Calculated properties

* Ni<sub>2</sub>Ge(BO<sub>3</sub>)<sub>2</sub> [R-3]: r2SCAN+U+rVV10 electron DOS mass m<sub>de</sub> 22 mₑ, effective density of states for electrons at T = 300 K 2.6e+21 cm⁻³, energy distance to the next-lowest conduction band with the same spin orientation 0.05 eV, hole effective mass m<sub>p</sub>* 4.3 mₑ, density of states effective mass of holes 14 mₑ, hole effective density of states (Nv) at 300 K 1.2e+21 cm⁻³
* RaSr<sub>4</sub>Cl<sub>10</sub> [R-3m]: r2SCAN+rVV10 electron DOS mass m<sub>de</sub> 0.43 mₑ, effective density of states for electrons at T = 300 K 7.2e+18 cm⁻³, energy offset of the second conduction band from the first 0.40 eV, hole effective mass m<sub>p</sub>* 2.6 mₑ, density of states effective mass of holes 4.9 mₑ, hole effective density of states (Nv) at 300 K 2.7e+20 cm⁻³
* Cs2NaBP2 [C2/m]: r2SCAN+rVV10 electron DOS mass m<sub>de</sub> 0.97 mₑ, effective density of states for electrons at T = 300 K 2.4e+19 cm⁻³, energy offset of the second conduction band from the first 0.57 eV, hole effective mass m<sub>p</sub>* 3.1 mₑ, density of states effective mass of holes 3.6 mₑ, hole effective density of states (Nv) at 300 K 1.7e+20 cm⁻³
* Na<sub>6</sub>O(SeO<sub>4</sub>)<sub>2</sub> [Fm-3m]: r2SCAN meta-GGA electron DOS mass m<sub>de</sub> 0.51 mₑ, effective density of states for electrons at T = 300 K 9.1e+18 cm⁻³, energy offset of the second conduction band from the first 2.24 eV, E(VB) − E(VB−1) 0.00 eV
* Ca<sub>2</sub>CrWO<sub>6</sub> [P-1]: r2SCAN+U electron DOS mass m<sub>de</sub> 2.0 mₑ, effective density of states for electrons at T = 300 K 7.3e+19 cm⁻³, energy distance to the next-lowest conduction band with the same spin orientation 0.24 eV, hole effective mass m<sub>p</sub>* 3.8 mₑ, density of states effective mass of holes 6.1 mₑ, hole effective density of states (Nv) at 300 K 3.8e+20 cm⁻³
* K<sub>2</sub>CdGeTe<sub>4</sub> [I-42m]: r2SCAN+rVV10 electron DOS mass m<sub>de</sub> 0.32 mₑ, effective density of states for electrons at T = 300 K 4.5e+18 cm⁻³, energy offset of the second conduction band from the first 2.72 eV, hole effective mass m<sub>p</sub>* 0.73 mₑ, density of states effective mass of holes 2.1 mₑ, hole effective density of states (Nv) at 300 K 7.6e+19 cm⁻³
* Ba3CrTi2O9 [C2/m]: r2SCAN+U electron DOS mass m<sub>de</sub> 2.2 mₑ, effective density of states for electrons at T = 300 K 7.9e+19 cm⁻³, energy distance to the next-lowest conduction band with the same spin orientation 1.31 eV, hole effective mass m<sub>p</sub>* 5.0 mₑ, density of states effective mass of holes 6.4 mₑ, hole effective density of states (Nv) at 300 K 4e+20 cm⁻³
* NbVO4 [I41md]: r2SCAN+U electron DOS mass m<sub>de</sub> 6.2 mₑ, effective density of states for electrons at T = 300 K 3.9e+20 cm⁻³, energy distance to the next-lowest conduction band with the same spin orientation 0.06 eV, exchange splitting between the conduction band minima of the two spin channels 0.45 eV, hole effective mass m<sub>p</sub>* 5.3 mₑ, density of states effective mass of holes 9.1 mₑ
* Na<sub>2</sub>PuSbS<sub>4</sub> [P2/m]: r2SCAN meta-GGA electron DOS mass m<sub>de</sub> 10 mₑ, effective density of states for electrons at T = 300 K 8.3e+20 cm⁻³, energy distance to the next-lowest conduction band with the same spin orientation 0.00 eV, hole effective mass m<sub>p</sub>* 11 mₑ, density of states effective mass of holes 5.3 mₑ, hole effective density of states (Nv) at 300 K 3e+20 cm⁻³
* Y<sub>6</sub>ReO<sub>12</sub> [R-3]: r2SCAN meta-GGA electron DOS mass m<sub>de</sub> 5.6 mₑ, effective density of states for electrons at T = 300 K 3.3e+20 cm⁻³, energy distance to the next-lowest conduction band with the same spin orientation 0.00 eV, exchange splitting between the conduction band minima of the two spin channels 0.33 eV, hole effective mass m<sub>p</sub>* 13 mₑ, density of states effective mass of holes 13 mₑ
* Rb<sub>2</sub>ReBr<sub>5</sub>F [I4mm]: r2SCAN+rVV10 electron DOS mass m<sub>de</sub> 9.6 mₑ, effective density of states for electrons at T = 300 K 7.5e+20 cm⁻³, energy distance to the next-lowest conduction band with the same spin orientation 0.13 eV, hole effective mass m<sub>p</sub>* 2.4 mₑ, density of states effective mass of holes 3.4 mₑ, hole effective density of states (Nv) at 300 K 1.6e+20 cm⁻³
* MgIn4S7 [P-3m1]: r2SCAN+rVV10 electron DOS mass m<sub>de</sub> 1.2 mₑ, effective density of states for electrons at T = 300 K 3.4e+19 cm⁻³, energy offset of the second conduction band from the first 0.44 eV, hole effective mass m<sub>p</sub>* 0.91 mₑ, density of states effective mass of holes 4.5 mₑ, hole effective density of states (Nv) at 300 K 2.4e+20 cm⁻³
* WO<sub>3</sub> [P2<sub>1</sub>/c]: r2SCAN meta-GGA electron DOS mass m<sub>de</sub> 1.7 mₑ, effective density of states for electrons at T = 300 K 5.6e+19 cm⁻³, energy offset of the second conduction band from the first 0.00 eV, hole effective mass m<sub>p</sub>* 3.0 mₑ, density of states effective mass of holes 6.0 mₑ, hole effective density of states (Nv) at 300 K 3.7e+20 cm⁻³
* CaSO4 [P6422]: r2SCAN meta-GGA electron DOS mass m<sub>de</sub> 0.65 mₑ, effective density of states for electrons at T = 300 K 1.3e+19 cm⁻³, energy offset of the second conduction band from the first 1.34 eV, hole effective mass m<sub>p</sub>* 4.7 mₑ, density of states effective mass of holes 4.2 mₑ, hole effective density of states (Nv) at 300 K 2.1e+20 cm⁻³
* TlHgRu2O8 [C2/m]: r2SCAN meta-GGA electron DOS mass m<sub>de</sub> 3.6 mₑ, effective density of states for electrons at T = 300 K 1.7e+20 cm⁻³, energy distance to the next-lowest conduction band with the same spin orientation 0.13 eV, hole effective mass m<sub>p</sub>* 2.1 mₑ, density of states effective mass of holes 3.4 mₑ, hole effective density of states (Nv) at 300 K 1.6e+20 cm⁻³
* Na<sub>2</sub>LiScBr<sub>6</sub> [R3]: r2SCAN+rVV10 electron DOS mass m<sub>de</sub> 14 mₑ, effective density of states for electrons at T = 300 K 1.3e+21 cm⁻³, energy offset of the second conduction band from the first 0.00 eV, hole effective mass m<sub>p</sub>* 2.0 mₑ, density of states effective mass of holes 2.4 mₑ, hole effective density of states (Nv) at 300 K 9.1e+19 cm⁻³
* C7H12N12O4S [P-1]: r2SCAN+rVV10 electron DOS mass m<sub>de</sub> 7.0 mₑ, effective density of states for electrons at T = 300 K 4.6e+20 cm⁻³, energy offset of the second conduction band from the first 0.11 eV, hole effective mass m<sub>p</sub>* 10 mₑ, density of states effective mass of holes 7.0 mₑ, hole effective density of states (Nv) at 300 K 4.6e+20 cm⁻³
* TeO<sub>3</sub> [Pna2<sub>1</sub>]: r2SCAN meta-GGA electron DOS mass m<sub>de</sub> 0.40 mₑ, effective density of states for electrons at T = 300 K 6.4e+18 cm⁻³, energy offset of the second conduction band from the first 1.22 eV, hole effective mass m<sub>p</sub>* 5.1 mₑ, density of states effective mass of holes 11 mₑ, hole effective density of states (Nv) at 300 K 9.6e+20 cm⁻³
* Tl3Sr2PaO6 [C2/m]: r2SCAN meta-GGA electron DOS mass m<sub>de</sub> 0.98 mₑ, effective density of states for electrons at T = 300 K 2.4e+19 cm⁻³, energy offset of the second conduction band from the first 0.89 eV, hole effective mass m<sub>p</sub>* 1.2 mₑ, density of states effective mass of holes 2.9 mₑ, hole effective density of states (Nv) at 300 K 1.3e+20 cm⁻³
* SrCO3 [P21/m]: r2SCAN meta-GGA electron DOS mass m<sub>de</sub> 2.7 mₑ, effective density of states for electrons at T = 300 K 1.1e+20 cm⁻³, energy offset of the second conduction band from the first 0.52 eV, hole effective mass m<sub>p</sub>* 2.1 mₑ, density of states effective mass of holes 2.8 mₑ, hole effective density of states (Nv) at 300 K 1.2e+20 cm⁻³
* Na2Pb3PuSe6 [C2/m]: r2SCAN+rVV10 electron DOS mass m<sub>de</sub> 7.0 mₑ, effective density of states for electrons at T = 300 K 4.6e+20 cm⁻³, energy distance to the next-lowest conduction band with the same spin orientation 0.11 eV, hole effective mass m<sub>p</sub>* 0.81 mₑ, density of states effective mass of holes 1.4 mₑ, hole effective density of states (Nv) at 300 K 4e+19 cm⁻³
* AgInF<sub>4</sub> [Cmmm]: r2SCAN meta-GGA electron DOS mass m<sub>de</sub> 0.50 mₑ, effective density of states for electrons at T = 300 K 9e+18 cm⁻³, energy offset of the second conduction band from the first 4.47 eV, hole effective mass m<sub>p</sub>* 12 mₑ, density of states effective mass of holes 18 mₑ, hole effective density of states (Nv) at 300 K 2e+21 cm⁻³
* Zn<sub>4</sub>Ta<sub>2</sub>O<sub>9</sub> [Pbcn]: r2SCAN meta-GGA electron DOS mass m<sub>de</sub> 0.59 mₑ, effective density of states for electrons at T = 300 K 1.2e+19 cm⁻³, energy offset of the second conduction band from the first 0.18 eV, hole effective mass m<sub>p</sub>* 1.7 mₑ, density of states effective mass of holes 2.6 mₑ, hole effective density of states (Nv) at 300 K 1e+20 cm⁻³
* RbCa<sub>2</sub>GaO<sub>4</sub> [Cmcm]: r2SCAN meta-GGA electron DOS mass m<sub>de</sub> 0.44 mₑ, effective density of states for electrons at T = 300 K 7.3e+18 cm⁻³, energy offset of the second conduction band from the first 0.80 eV, hole effective mass m<sub>p</sub>* 3.5 mₑ, density of states effective mass of holes 9.7 mₑ, hole effective density of states (Nv) at 300 K 7.6e+20 cm⁻³